DFT results

[r²SCAN+U shifted to the HSE06 gap] orthorhombic FeMnO₃ (space group Ibca): refractive index for 589 nm light polarised parallel to the a-axis = 2.44, refractive index for 589 nm light polarised parallel to the b-axis = 2.45, refractive index along the c axis at 589 nm = 2.41
[r2SCAN meta-GGA] tetragonal ZnCuF₄ (space group I4̄): volume = 14.5 Å^3/atom